Computed values

1. tetragonal Li₂InSbSe₄ (I-4m2), (100) surface plane, 8.4 Å slab: DFT (LDA) (remark: doubtful: it includes the strain energy of another functional's geometry) surface energy γ 0.44 J m-2
2. tetragonal NbRhPtCu (I-4m2), (100) surface plane, 7.8 Å slab: DFT (r2SCAN) surface energy γ 2.66 J m-2